Simulation summary

HSE06 run on Sc5As4Se (C2/m, monoclinic), Bi replacing As (Bi_{As}) (site 2 of 2), 1/12 substitution finished: density of states within about 0.4 eV of the Fermi energy = 0.185 states/eV per atom
r2SCAN+D3(BJ)-ATM run on TiHf2GeO8 (P2, monoclinic), neutral native Ti interstitial (Ti_{i}), periodic cell with 36 atoms finished: calculated widest band gap in the vicinity of the Fermi level = 1.893 eV, calculated occupied-unoccupied gap = 0.482 eV